Calculated properties

ordered Ga0.5Al0.5Te, 2D form by PBE0@PBE -> theoretical band gap 3.2 eV
ordered InSe0.5S0.5 (P-6m2) by PET-OMat-S+D3(BJ) (machine-learned potential) -> C44 7.83 GPa
LiGeSi (R3m) by PET-OMAD-S (machine-learned potential) (remark: without LO-TO splitting) -> highest optical phonon frequency at Γ 437 cm-1
LiAu4 (R-3m) by PBE -> cell volume per atom 17 Å3/atom